Calculated properties

a-InGaZnO4 cooled at a rate of 3 × 10¹² K/s, nearest metal to an H on metal at an O vacancy holding two H (charge 0) by LAK ΔSCF on r²SCAN geometries (remark: not checked against measurements; a learned potential made the glass; some sites include a lasting rearrangement of the glass) => Ga 2p binding energy minus its mean value in the defect-free film (averaged over 5 Ga sites) -0.02 eV, lowest shift in Ga 2p core-electron binding energy (ΔCEBE) among 5 gallium sites, measured from the gallium mean in the defect-free film -0.25 eV, Ga 2p core-level shift (CLS) from the mean Ga 2p BE of the defect-free film, maximum across the 5 sites that are Ga 0.20 eV, 1σ spread of the Ga 2p core-level binding-energy shift over 5 sites where that atom is Ga 0.16 eV, In 3d binding energy minus its mean value in the defect-free film (averaged over 5 In sites) -0.01 eV, lowest shift in In 3d core-electron binding energy (ΔCEBE) among 5 indium sites, measured from the indium mean in the defect-free film -0.31 eV